DFT results

| Formula | Case | Method | Remark | Vertical trap level ET − EV(a-Si3N4) for charge +2 → +1 [eV] | Relaxation energy after the vertical transition from charge +2 to +1 [eV] | Configuration-coordinate difference ΔQ between the +2 and +1 charge states [amu^½ Å] |
|---|---|---|---|---|---|---|
| interstitial O near the interface of SiO2 on Si3N4 | 0.5 Å into the amorphous SiO2 from interface 2, bonded to 2 Si at charge +2, bonded to 2 Si at charge -2 | DFT-HSE06 | one site in one model; includes a wider rearrangement of the stack; the defect moves or rebonds away from this site; not converged with the cell's size; this method missed its lab check; includes rebonding | 1.95 | 1.79 | 7.4 |